DFT results

LAK on r²SCAN geometries run on amorphous InGaZnO4 of low density (5.24 g/cm³), O atom (bonded to 2 Ga and 1 Zn; 1.68 Å from the defect) at interstitial H (charge +1; as a hydroxyl; nearest metals Ga at 2.5 Å, Ga at 2.6 Å, Zn at 2.6 Å, In at 2.7 Å and Ga at 2.9 Å) (remark: such values missed their lab check; a learned potential made the glass) finished: quadrupole coupling C_Q of ¹⁷O = 4.39 MHz